DFT results

compound, system, functional, remark, result
"PtSi(011) (axes b < a < c), Si-terminated, with an atomic F adlayer", periodic surface cell of 1.58 square nanometres, optB88-vdW//rev-vdW-DF2, "not checked against measurements; lies above a mixture of thinner and denser layers in rev-vdW-DF2; may be far too high, as forms that rebuild the surface were set aside", "ΔE_f per adsorbate at 5.7 nm^-2 vs. F2(g), mean -4.41 eV"
adsorption layer of NH on the (10-11) facet of hexagonal MoSi2 with silicon termination, periodic surface cell of 1.07 square nanometres, RPBE//rev-vdW-DF2, not checked against measurements; the surface itself rearranges; lies above a mixture of thinner and denser layers in rev-vdW-DF2, "adlayer formation energy per adsorbate at 14.1/nm², with gaseous NH3 and H2 as reference states 0.15 eV"
NH adlayer on the Si-terminated TiSi(210) surface (b < c < a), periodic surface cell of 0.97 square nanometres, optB88-vdW//rev-vdW-DF2, not checked against measurements, "adlayer formation energy per adsorbate at 12.3/nm², with gaseous NH3 and H2 as reference states -0.49 eV"
OH/Mo(321), periodic surface cell of 1.11 square nanometres, r²SCAN+rVV10//rev-vdW-DF2, at best metastable in rev-vdW-DF2, "adlayer formation energy per adsorbate at 16.2/nm², with gaseous H2O and H2 as reference states -1.41 eV"
Al(CH3)/Rh(211), periodic surface cell of 1.07 square nanometres, RPBE//rev-vdW-DF2, "not checked against measurements; at best metastable in rev-vdW-DF2; a forced packing, past saturation", "average formation energy per adsorbate with respect to solid Al, CH4 gas and H2 gas, 12.2 adsorbates/nm² -0.15 eV"
CH3CH(CH2)CH3 adsorbed on Al/Ni-terminated NiAl(110), periodic surface cell of 0.94 square nanometres, rev-vdW-DF2, "not checked against measurements; at best metastable in rev-vdW-DF2; a forced packing, past saturation", "adlayer formation energy per adsorbate at 8.5/nm², with gaseous CH4 and H2 as reference states 5.69 eV"
CH2CHCH2/Ir(111), periodic surface cell of 1.03 square nanometres, RPBE//rev-vdW-DF2, -, "adlayer formation energy per adsorbate at 1.0/nm², with gaseous CH4 and H2 as reference states 2.87 eV; adlayer formation energy per adsorbate at 1.9/nm², with gaseous CH4 and H2 as reference states 2.94 eV; adlayer formation energy per adsorbate at 2.9/nm², with gaseous CH4 and H2 as reference states 3.02 eV; adlayer formation energy per adsorbate at 3.9/nm², with gaseous CH4 and H2 as reference states 3.22 eV; adlayer formation energy per adsorbate at 4.8/nm², with gaseous CH4 and H2 as reference states 3.75 eV; adlayer formation energy per adsorbate at 6.8/nm², with gaseous CH4 and H2 as reference states 4.40 eV"
platinum (111) substrate carrying an adsorbed layer of atomic boron, periodic surface cell of 1.29 square nanometres, RPBE//rev-vdW-DF2, "the surface itself rearranges; lies above a mixture of thinner and denser layers in rev-vdW-DF2; may be far too high, as forms that rebuild the surface were set aside", "adlayer formation energy per adsorbate at 11.7/nm², with gaseous BH3 and H2 as reference states -1.19 eV; adlayer formation energy per adsorbate at 16.3/nm², with gaseous BH3 and H2 as reference states -1.02 eV"
an adlayer of atomic C on W(110), 1.14 nm² cell, optB88-vdW//rev-vdW-DF2, the surface itself rearranges; lies above a mixture of thinner and denser layers in rev-vdW-DF2, "adlayer formation energy per adsorbate at 8.8/nm², with gaseous CH4 and H2 as reference states 1.00 eV; adlayer formation energy per adsorbate at 9.7/nm², with gaseous CH4 and H2 as reference states 1.00 eV"
adlayer of dmpd on Ru(10-15), "1.69 nm² cell, dmpd: 2,4-dimethylpentadienyl", rev-vdW-DF2, not checked against measurements, "adlayer formation energy per adsorbate at 0.6/nm², with gaseous CH4 and H2 as reference states 3.18 eV; adlayer formation energy per adsorbate at 1.2/nm², with gaseous CH4 and H2 as reference states 3.35 eV; adlayer formation energy per adsorbate at 1.8/nm², with gaseous CH4 and H2 as reference states 3.76 eV; adlayer formation energy per adsorbate at 2.4/nm², with gaseous CH4 and H2 as reference states 4.23 eV"
NH/Cu(111), periodic surface cell of 0.9 square nanometres, r²SCAN+rVV10//rev-vdW-DF2, the surface itself rearranges, "adlayer formation energy per adsorbate at 6.7/nm², with gaseous NH3 and H2 as reference states 0.80 eV; adlayer formation energy per adsorbate at 8.9/nm², with gaseous NH3 and H2 as reference states 1.02 eV"
layer of Al adatoms on the Al-terminated (10-11) surface of Ni2Al3, periodic surface cell of 1.21 square nanometres, r²SCAN+rVV10//rev-vdW-DF2, not checked against measurements; the program warned about an electronic state, "mean formation energy per adsorbate at 6.6 per nm², against Al(s) -0.05 eV; mean formation energy per adsorbate at 8.3 per nm², against Al(s) -0.03 eV; mean formation energy per adsorbate at 10.8 per nm², against Al(s) -0.02 eV; mean formation energy per adsorbate at 12.4 per nm², against Al(s) -0.02 eV"
NH2 adsorbed on Al/Rh-terminated RhAl(110), periodic surface cell of 1.01 square nanometres, RPBE//rev-vdW-DF2, "not checked against measurements; the surface itself rearranges; at best metastable in rev-vdW-DF2; a forced packing, past saturation", "adlayer formation energy per adsorbate at 15.8/nm², with gaseous NH3 and H2 as reference states 1.01 eV"
an adlayer of OH on Co/Si-terminated CoSi(100), 1.17 nm² cell, r²SCAN+rVV10//rev-vdW-DF2, not checked against measurements; the surface itself rearranges; at best metastable in rev-vdW-DF2; lies above a mixture of thinner and denser layers in rev-vdW-DF2; the slab's lower magnetic state isn't used, "adlayer formation energy per adsorbate at 10.2/nm², with gaseous H2O and H2 as reference states -0.68 eV"
SiF adsorbed on Co/Si-terminated CoSi2(110), periodic surface cell of 1.21 square nanometres, rev-vdW-DF2, not checked against measurements, "ΔE_f per adsorbate at θ = 0.8 nm⁻² (ref. HF(g), SiH4(g), H2(g)) -1.99 eV; ΔE_f per adsorbate at θ = 2.5 nm⁻² (ref. HF(g), SiH4(g), H2(g)) -1.90 eV; ΔE_f per adsorbate at θ = 4.9 nm⁻² (ref. HF(g), SiH4(g), H2(g)) -1.86 eV; ΔE_f per adsorbate at θ = 7.4 nm⁻² (ref. HF(g), SiH4(g), H2(g)) -1.86 eV; ΔE_f per adsorbate at θ = 9.9 nm⁻² (ref. HF(g), SiH4(g), H2(g)) -1.81 eV; ΔE_f per adsorbate at θ = 10.7 nm⁻² (ref. HF(g), SiH4(g), H2(g)) -1.70 eV"
CH3O adsorbed on Al/Co-terminated CoAl(110), periodic surface cell of 0.91 square nanometres, r²SCAN+rVV10//rev-vdW-DF2, not checked against measurements; the slab's lower magnetic state isn't used, "ΔE_f per adsorbate at θ = 1.1 nm⁻² (ref. CH4(g), H2O(g), H2(g)) -0.07 eV; ΔE_f per adsorbate at θ = 2.2 nm⁻² (ref. CH4(g), H2O(g), H2(g)) -0.10 eV; ΔE_f per adsorbate at θ = 4.4 nm⁻² (ref. CH4(g), H2O(g), H2(g)) -0.08 eV; ΔE_f per adsorbate at θ = 6.6 nm⁻² (ref. CH4(g), H2O(g), H2(g)) 0.12 eV; ΔE_f per adsorbate at θ = 7.7 nm⁻² (ref. CH4(g), H2O(g), H2(g)) 0.15 eV; ΔE_f per adsorbate at θ = 8.8 nm⁻² (ref. CH4(g), H2O(g), H2(g)) 0.21 eV"
an adlayer of atomic C on Hf/N-terminated HfN(100), 1.03 nm² cell, RPBE//rev-vdW-DF2, not checked against measurements; the program warned about an electronic state, "adlayer formation energy per adsorbate at 1.0/nm², with gaseous CH4 and H2 as reference states 2.94 eV; adlayer formation energy per adsorbate at 3.9/nm², with gaseous CH4 and H2 as reference states 2.75 eV; adlayer formation energy per adsorbate at 5.8/nm², with gaseous CH4 and H2 as reference states 2.98 eV"
an adlayer of NH2 on Si-terminated Mo3Si(110), 1.35 nm² cell, rev-vdW-DF2, not checked against measurements; the surface itself rearranges; at best metastable in rev-vdW-DF2, "adlayer formation energy per adsorbate at 15.5/nm², with gaseous NH3 and H2 as reference states -0.05 eV"
nickel (111) substrate carrying an adsorbed layer of atomic carbon, periodic surface cell of 0.85 square nanometres, RPBE//rev-vdW-DF2, not checked against measurements; the surface itself rearranges; lies above a mixture of thinner and denser layers in rev-vdW-DF2, "adlayer formation energy per adsorbate at 7.1/nm², with gaseous CH4 and H2 as reference states 2.06 eV"
adlayer of ZrCp on Si-terminated ZrSi2(021) (axes c < a < b), periodic surface cell of 0.92 square nanometres, r²SCAN+rVV10//rev-vdW-DF2, not checked against measurements, "average formation energy per adsorbate with respect to solid Zr, CH4 gas and H2 gas, 1.1 adsorbates/nm² 3.21 eV; average formation energy per adsorbate with respect to solid Zr, CH4 gas and H2 gas, 2.2 adsorbates/nm² 3.45 eV; average formation energy per adsorbate with respect to solid Zr, CH4 gas and H2 gas, 3.3 adsorbates/nm² 3.71 eV; average formation energy per adsorbate with respect to solid Zr, CH4 gas and H2 gas, 4.4 adsorbates/nm² 4.08 eV"
CH3C adsorbed on Al/Ir-terminated IrAl(110), periodic surface cell of 1.02 square nanometres, r²SCAN+rVV10//rev-vdW-DF2, not checked against measurements; lies above a mixture of thinner and denser layers in rev-vdW-DF2, "adlayer formation energy per adsorbate at 8.8/nm², with gaseous CH4 and H2 as reference states 2.60 eV"
an adlayer of CN on Al-terminated γ-TiAl(110), 1.37 nm² cell, RPBE//rev-vdW-DF2, "not checked against measurements; the surface itself rearranges; at best metastable in rev-vdW-DF2; lies above a mixture of thinner and denser layers in rev-vdW-DF2; may be far too high, as forms that rebuild the surface were set aside", "ΔE_f per adsorbate at θ = 10.2 nm⁻² (ref. CH4(g), NH3(g), H2(g)) 2.27 eV; ΔE_f per adsorbate at θ = 13.9 nm⁻² (ref. CH4(g), NH3(g), H2(g)) 2.36 eV"
CH adlayer on Al-terminated Al3Ta(110), periodic surface cell of 1.4 square nanometres, optB88-vdW//rev-vdW-DF2, not checked against measurements; the surface itself rearranges, "adlayer formation energy per adsorbate at 8.6/nm², with gaseous CH4 and H2 as reference states 1.59 eV; adlayer formation energy per adsorbate at 9.3/nm², with gaseous CH4 and H2 as reference states 1.62 eV; adlayer formation energy per adsorbate at 10.0/nm², with gaseous CH4 and H2 as reference states 1.66 eV"
atomic I adlayer on Al/Sc-terminated Al3Sc(111), periodic surface cell of 1.16 square nanometres, optB88-vdW//rev-vdW-DF2, not checked against measurements, "ΔE_f per adsorbate at 6.0 nm^-2 vs. I2(g), mean -1.76 eV; ΔE_f per adsorbate at 6.9 nm^-2 vs. I2(g), mean -1.68 eV; ΔE_f per adsorbate at 7.7 nm^-2 vs. I2(g), mean -1.51 eV"